First-principles data

r²SCAN+rVV10 run on Ni3GeTe2 (P63/mmc), 2D sheet, 2L finished: theoretical bandgap energy = 0.00 eV
HISS run on HfZrCoAs (P21/m), (001)-oriented surface, d_slab = 14.0 Å finished: theoretical bandgap energy = 0.00 eV
r²SCAN+rVV10 run on Sr2MnTeO6 (I4/m), (100)-oriented surface, d_slab = 5.6 Å (remark: not the ground state) finished: theoretical bandgap energy = 1.31 eV
rVV10 run on CaHfBr6 (Pmma) finished: theoretical bandgap energy = 1.02 eV
DFT (PBEsol) run on BeZnS2, slab model of the (010) surface, ~12 Å thick ({10-10} of the parent hexagonal lattice), outermost S replaced by Te finished: theoretical bandgap energy = 1.28 eV
DFT-LDA run on Nb2Pt2Se3STe4, sheet finished: theoretical bandgap energy = 0.00 eV
HSE06 hybrid DFT run on Ni2SnSb (P-6m2) finished: theoretical bandgap energy = 0.00 eV
DFT (PBEsol) run on LiO3 (Imm2), (010) surface, 7.5 Å film finished: theoretical bandgap energy = 0.00 eV
HSE06 hybrid DFT run on WGeAs (C2/m), (100)-oriented surface, d_slab = 12.0 Å finished: theoretical bandgap energy = 0.00 eV
PBEsol+DMFT run on Pd4Ni, slab model of the (001) surface, ~9 Å thick ({100} of the parent cubic lattice) finished: theoretical bandgap energy = 0.00 eV
HSE06 hybrid DFT run on FeCo6Ga3 (P21/m), (010)-oriented surface, d_slab = 4.0 Å finished: theoretical bandgap energy = 0.00 eV
HSE06 hybrid DFT run on EuFe2Si2 (I4/mmm), (101) surface, 3.6 Å film finished: theoretical bandgap energy = 0.00 eV
r2SCAN meta-GGA run on TiRu3RhAl3 (P4mm) finished: theoretical bandgap energy = 0.00 eV
r2SCAN meta-GGA run on TiAl (I41/amd), (001)-oriented surface, d_slab = 8.7 Å finished: theoretical bandgap energy = 0.00 eV; vs experiment: bulk TiAl (phase not stated): band gap 0 eV (metallic, no gap)
AM05 run on KGaSe2 (C2/c) finished: theoretical bandgap energy = 2.49 eV
HSE12s+SOC run on Pd4Au5, (100) film, about 8 Å thick ({110} on the underlying cubic axes), with Ag for the outermost Au finished: theoretical bandgap energy = 0.00 eV
HSE06 hybrid DFT run on Be2Mg4TeSe2S3 (Cm) finished: theoretical bandgap energy = 2.48 eV
HSE06 hybrid DFT run on SnGe3 (Imm2) finished: theoretical bandgap energy = 0.00 eV
DFT-LDA run on RbMnSe2 (I-4m2) finished: theoretical bandgap energy = 0.00 eV
WC run on AlGaS2Se (Cc) finished: theoretical bandgap energy = 2.42 eV
HISS run on InSbTe2 (P21/m) finished: theoretical bandgap energy = 0.00 eV
GAM run on Mg2SSe (I-42d), (110)-oriented surface, d_slab = 6.1 Å finished: theoretical bandgap energy = 2.55 eV
SOGGA run on Pd3Se2 (Cmcm), (100)-oriented surface, d_slab = 3.6 Å finished: theoretical bandgap energy = 0.00 eV
PBEsol+D3 run on Al2S3 (R-3c) finished: theoretical bandgap energy = 2.37 eV; vs experiment: Al2S3 (P61): band gap 4.1 eV
GW (G0W0@r²SCAN) run on Na2Tl3Br5 (C2/m), (100) surface, 12.7 Å film finished: theoretical bandgap energy = 5.06 eV
HSE06 hybrid DFT run on KNaO (P3m1) finished: theoretical bandgap energy = 2.57 eV
DFT-LDA run on K2PtH4 (P42/mnm), (100)-oriented surface, d_slab = 11.1 Å finished: theoretical bandgap energy = 2.94 eV
HSE06 hybrid DFT run on Au3In3Sb (R-3), (0001)-oriented surface, d_slab = 11.2 Å finished: theoretical bandgap energy = 0.00 eV
vdW-DF2 run on Sr3Mg2Au3Sn (Amm2) finished: theoretical bandgap energy = 0.00 eV
HSE06 hybrid DFT run on Rb2PBr5 (I4mm), (100)-oriented surface, d_slab = 15.4 Å finished: theoretical bandgap energy = 3.29 eV
r²SCAN+D3(BJ) run on HfTaSSe3 (Pm), 2D sheet, layer count 1 finished: theoretical bandgap energy = 0.00 eV
HSE06 hybrid DFT run on CoPdNi2 (P3m1), (11-20) surface, 7.7 Å film finished: theoretical bandgap energy = 0.00 eV